First-principles data

We ran r²SCAN on a single layer of NbOI2-type NbOCl2 (at -2% biaxial strain, uniform polarization reversal at fixed lattice) (remark: not checked against measurements) and found that its ferroelectric switching barrier is 1.08 meV per 8-atom cell.